YTaN2 (P63/mmc), (11-20) surface, 4.7 Å film | DFT (r2SCAN) | density of states within about 0.2 eV of the Fermi energy: 0.405 states/eV per atom
HfCrFeAl (F-43m, No. 216), neutral hafnium monovacancy (V_{Hf}), relative to the pure elements, supercell of 32 atoms | DFT-PBEsol | defect formation enthalpy ΔH_f: 1.79 eV